{"compound": "As1 Ga1", "space_group": "F-43m, no. 216", "system": "in uniaxial strain normal to (111), lateral lattice held", "method": "r²SCAN", "longitudinal elastic constant CL in the small-strain limit [GPa]": 151}